a (110)-oriented SnSi2 surface (space group I4_1/amd, No. 141) (7.0 Å thick layer) was studied in r2SCAN (remark: doubtful: it includes the strain energy of another functional's geometry), where its surface energy σ equals 0.94 J/m2.
ordered PdGe0.5Si0.5 (space group Pmn2_1, No. 31) was studied in PBE, where its average DOS within approximately ±0.4 eV of the Fermi level equals 0.283 states/eV per atom.
The (010) surface of Ru2SnSeS2 (space group Pc) (12.0 Å film) was studied in LDA, where its E_vac − EF equals 4.44 eV.
InBPAs (space group P3m1) was studied in PBEsol, where its lattice parameter a equals 3.710 Å, its c equals 6.386 Å, its D_calc equals 5.052 g/cm³, its average nearest-neighbor distance equals 2.148 Å and its shortest interatomic distance equals 1.953 Å.
Within HSE06, a (11-20)-oriented InSc2N3 surface (space group P3m1, No. 156) (3.4 Å thick layer) is found to have a CBM depth below vacuum of 2.25 eV.
A Sb substitutional on Te (Sb_{Te}) (site 2 of 4) in ordered Sn0.2Ge0.8S0.2Te0.8 (space group Cm, No. 8) (site fraction 1/12) was studied in LDA, where its calculated largest energy gap near the Fermi level equals 0.509 eV and its calculated HOMO-LUMO energy gap ΔEHL equals 0.000 eV.
Ti3Sn (space group Cmcm) was studied in LDA (VWN), where its average DOS within approximately ±0.2 eV of the Fermi level equals 1.011 states/eV per atom.
A neutral P vacancy (next to 3 Al and 1 Ga) in InGa2Al3P6 (space group P31m) (36-atom cell, from the pure elements) was studied in SevenNet-l3i5 (machine-learned potential), where its defect formation enthalpy ΔHf equals 3.74 eV.
A Sb substitutional on Nb (Sb_{Nb}) in NbMoSe4 (space group P-6m2, No. 187) (site fraction 1/4) was studied in rev-vdW-DF2, where its average DOS within approximately ±0.4 eV of the Fermi level equals 0.300 states/eV per atom.
Within LDA, a (110) surface slab of Li2AgPb (slab thickness of about 9 Å) is found to have an average DOS within approximately ±0.2 eV of the Fermi level of 0.389 states/eV per atom.
A neutral In-site vacancy (V_{In}) in Nb6InSn (space group Pm-3, No. 200) (supercell of 32 atoms) was studied in PBE (remark: doubtful: the average over energy may be far from the value at the Fermi level itself, and can even change the other way), where its average DOS within approximately ±0.4 eV of the Fermi level equals 1.289 states/eV per atom.
A Cl substitutional on Se (Cl_{Se}) in ordered HfSe0.5Te1.5 (space group P3m1, No. 156) (site fraction 1/4) was studied in LDA (remark: doubtful: it includes the strain energy of another functional's geometry), where its energy of substitution equals -0.76 eV.